Cd2V2O7 (C2/m) by DFT-PBEsol => calculated E_gap 2.37 eV
(0001) hexagonal intermetallic MnFe3 surface (P6_3/mmc, no. 194), 5.8 Å thick by DFT-HSE06 => calculated E_gap 0.00 eV